Simulation summary

Task: estimate the RPBE//r2SCAN+rVV10 result for the reaction Hf(SCH3)2* + F* + CH3SH(g) → Hf(SCH3)3* + HF(g) at a top Hf atom (originally bonded to 6 F; already out on the surface, 6.3 Å from its lattice site) on fluorinated m-HfO2(-111) with 18.3 F/nm² (for a reconstructed variant of the surface, lateral cell area 1.31 nm²) (remark: not checked against measurements; includes a rearrangement of the surface; the surface has many rebuilt forms, and lower ones may exist; the surface is metastable, as it has a lower form).
Answer: ligand uptake energy (negative = exothermic) 1.12 eV